r2SCAN predicts that tetragonal Zn2GeSe4 (space group I-4) (temperature: 300, grain: 20) has a phonon thermal conductivity along the c axis at room temperature from r2SCAN Boltzmann transport calculations of 6.45 W/m·K.